Computed values

C15SV64 [No. 119], without spin polarization by r²SCAN => ρ 6.05 g/cc, cohesive energy (E_coh) 5.45 eV per atom, DOS at EF 0.509 per eV per atom
In4SeS5 [Pmmn] by r2SCAN+rVV10 => ρ 4.77 g/cc, signed distance to the hull of all other phases (positive above) 69 meV atom⁻¹, cohesive energy (E_coh) 3.54 eV per atom
Nb5W4 [No. 139] by r²SCAN => ρ 13.06 g/cc, signed distance to the hull of all other phases (positive above) 14 meV atom⁻¹, cohesive energy (E_coh) 7.15 eV per atom, DOS at EF 0.70 per eV per atom
Ag2AuCa [No. 139] by r²SCAN => ρ 9.46 g/cc, signed distance to the hull of all other phases (positive above) 91 meV atom⁻¹, cohesive energy (E_coh) 3.15 eV per atom, DOS at EF 0.39 per eV per atom
Ag8La7O16Zr [No. 8] by r²SCAN => ρ 6.04 g/cc, signed distance to the hull of all other phases (positive above) 118 meV atom⁻¹, cohesive energy (E_coh) 5.51 eV per atom
O4RuZn [No. 14] by r²SCAN => ρ 6.02 g/cc, signed distance to the hull of all other phases (positive above) 78 meV atom⁻¹, cohesive energy (E_coh) 4.28 eV per atom, DOS at EF 0.38 per eV per atom
Al2Cu3Sc [No. 194] by r²SCAN => ρ 5.53 g/cc, signed distance to the hull of all other phases (positive above) 36 meV atom⁻¹, cohesive energy (E_coh) 4.18 eV per atom, DOS at EF 0.26 per eV per atom
Au3Ca2Ga5 [No. 72] by r²SCAN => ρ 8.47 g/cc, signed distance to the hull of all other phases (positive above) -3 meV atom⁻¹, cohesive energy (E_coh) 3.45 eV per atom, DOS at EF 0.38 per eV per atom
MgO4Os [No. 14] by r²SCAN => ρ 7.13 g/cc, cohesive energy (E_coh) 5.26 eV per atom, DOS at EF 0.071 per eV per atom
Fe2Ga5 [No. 127] by r²SCAN => ρ 7.53 g/cc, signed distance to the hull of all other phases (positive above) 63 meV atom⁻¹, cohesive energy (E_coh) 3.40 eV per atom, DOS at EF 0.30 per eV per atom
ErInPt [No. 189] by r²SCAN => ρ 12.49 g/cc, signed distance to the hull of all other phases (positive above) -64 meV atom⁻¹, DOS at EF 0.76 per eV per atom
Ag24Sb7PS32 [Cm] by r2SCANh => ρ 4.89 g/cc, signed distance to the hull of all other phases (positive above) 1 meV atom⁻¹